| Compound | Case | Theory | Remark | Initial-state Zn 1s core-level shift (CLS) from the mean Zn binding energy in the defect-free film [eV] | Zn 1s binding energy shift in the initial-state approximation, relative to the same atom without the defect [eV] |
|---|---|---|---|---|---|
| InGaZnO4 quenched into the amorphous state at 3 K ps⁻¹ | Zn atom (bonded to 4 O; 3.87 Å from the defect) at an O vacancy (charge +2; the missing O was bonded to 1 In, 1 Ga and 2 Zn; nearest metals Zn at 2.1 Å, In at 2.2 Å, Zn at 2.3 Å, Ga at 2.6 Å and Ga at 3.6 Å) | DFT (r2SCAN) | not checked against measurements; a learned potential made the glass; includes a lasting rearrangement of the glass; without the cell's charged background, about 0.2 eV higher per unit of positive charge; with the core hole its sign may differ | -0.08 | -0.22 |